* LaLuScAu3 in I4/mmm, no. 139: r2SCAN meta-GGA lowest optical phonon at the zone centre (negative if imaginary) 10.76 cm⁻¹
* Pb5SSe3Te in I4mm, no. 107, -2.25% uniaxial strain along [001], other dimensions held: DFT (PBEsol) energy relative to the unstrained cell 4.733 meV/atom, uniaxial stress, positive in tension -2.706 GPa